Calculated properties

With PBE+D3(BJ), we obtain for Al4P3As [#38] a theoretical electronic band gap of 1.4 eV.